Computed values

With r2SCAN+SOC, we obtain for electrons as charge carriers in Cd<sub>3</sub>ZnTe<sub>4</sub> [I-42m, No. 121] a 900 K Seebeck coefficient when doped to 1e+18 carriers per cubic centimeter of -348 uV/K and a 900 K Seebeck coefficient when doped to 1e+19 carriers per cubic centimeter of -169 uV/K.

Calculations on Ba<sub>3</sub>O<sub>2</sub>S [P-3m1, No. 164] with r²SCAN yield a highest infrared-active longitudinal optical mode frequency of 363 1/cm.

With r²SCAN, we obtain for TaNi3 [Pmmn] (at 600 K) (remark: metallic, and in good metals electrons carry most of the heat; the lattice part leaves out scattering by electrons, so may be too high) a κ<sub>L</sub>,a of 4.7 W/(m·K), a lattice thermal conductivity along [010] of 5.4 W/(m·K) and a κ<sub>L</sub>,c of 3.8 W/(m·K).

With r²SCAN, we obtain for Nd3Pt2 [R-3] a (1/ρ)(dρ/dT) at 300 K of 0.34 % per K, an electrical resistivity at 77 K of 48 μΩ·cm, a 300 K resistivity of a 8 nm line along the most conductive of the three axes of 240 μΩ·cm, an electronic mean free path λ at T = 300 K weighted by contribution to the current of 1.5 nm, a Drude lifetime τ<sub>D</sub> at T = 300 K of 5.2 fs and a Wiedemann–Franz estimate of κ<sub>e</sub> at T = 300 K of 3.5 W/(m·K).

Calculations on B2AsP [I-42d] with r²SCAN yield a highest infrared-active longitudinal optical mode frequency of 793 1/cm.

Calculations on CaBi<sub>2</sub>SnO<sub>8</sub> [Cmmm, No. 65] with r²SCAN (remark: without LO-TO splitting) yield a top zone-centre optical mode of 691 1/cm.

With r2SCAN and r2SCAN+rVV10, we obtain for Sn<sub>2</sub>O<sub>3</sub> [R-3, No. 148] a highest infrared-active longitudinal optical mode frequency of 659 1/cm.

Calculations on RuB2 [Pmmn] with r²SCAN yield an average linear thermal expansion coefficient at 300 K of 4.9 ppm/K, a mean α<sub>L</sub> (300–1000 K) of 6.7 ppm/K, a coefficient of thermal expansion at 300 K in the full quasiharmonic approximation of 5.0 ppm/K, a Gruneisen constant at 300 K of 1.39, a thermal pressure coefficient γ<sub>V</sub> at 300 K of 4.2 MPa/K and a zero-point volume expansion of 0.78 % of volume.

With HSE06+SOC, we obtain for free holes in wolframite-type ScTaO<sub>4</sub> a 900 K Seebeck coefficient when doped to 1e+18 carriers per cubic centimeter of 882 uV/K, a 900 K Seebeck coefficient when doped to 1e+19 carriers per cubic centimeter of 684 uV/K, a 900 K Seebeck coefficient when doped to 1e+20 carriers per cubic centimeter of 486 uV/K and a 900 K Seebeck coefficient when doped to 1e+21 carriers per cubic centimeter of 289 uV/K.

With HSE06+SOC, we obtain for free holes in AlWO<sub>4</sub> [C2/m, No. 12] (remark: The holes are so heavy that they may hop rather than move in bands, which the calculation assumes) a 600 K Seebeck coefficient when doped to 1e+18 carriers per cubic centimeter of 836 uV/K, a 600 K Seebeck coefficient when doped to 1e+19 carriers per cubic centimeter of 637 uV/K, a 600 K Seebeck coefficient when doped to 1e+20 carriers per cubic centimeter of 439 uV/K and a 600 K Seebeck coefficient when doped to 1e+21 carriers per cubic centimeter of 236 uV/K.

Calculations on alpha-Sr<sub>2</sub>GeN<sub>2</sub> with r²SCAN yield an average phonon frequency of 251 1/cm, a θ<sub>D</sub> (from mean phonon frequency) of 482 K, a widest gap in the phonon density of states of 129 1/cm, a zero-point energy of 46.7 meV atom⁻¹ and a constant-volume specific heat capacity at 298 K of 0.389 kJ/(kg K).

Calculations on MgH<sub>4</sub>C<sub>4</sub>O<sub>6</sub> [I222, No. 23] with r²SCAN (remark: without LO-TO splitting) yield a top zone-centre optical mode of 3529 1/cm.